Computed values

MgO [Fm-3m], B on Mg's site next to N on O's site, charge +1, spin 1/2, about Cs symmetry, nucleus: Mg with 5 O at 1.99 to 2.18 Å, 1 N at 2.23 Å and 1 B at 2.46 Å, 2.23 Å from the atom with the most spin, mean of 2 alike
functional: r²SCAN on HSE06 geometries
remark: this charge is never the stable one; the isotropic part lacks core polarization
isotropic ²⁵Mg hyperfine coupling a: 1.05 MHz
axial ²⁵Mg hyperfine coupling b (A∥ = a + 2b): -0.73 MHz